Calculations on RuCoNi2Si8 (space group P2/m) (at 7.5 GPa) with PBE yield a longest distance from Co to its first shell of neighbours of 2.307 Å and a change in volume of -4.397 %.
Calculations on FeCo2NiB4 (space group Pm) (+1% biaxial strain in the (010) plane) with LDA yield a longest distance from Co to its first shell of neighbours of 2.127 Å and a strain normal to the (010) plane of -0.967 %.
Calculations on MnCoB2 (space group Pmn21) with PBEsol yield a longest distance from Co to its first shell of neighbours of 2.119 Å.
Calculations on Co2GeSi (space group P21) (+4.5% uniaxial strain along [100]) with PBE yield a longest distance from Co to its first shell of neighbours of 2.908 Å and a mean transverse strain of -1.281 %.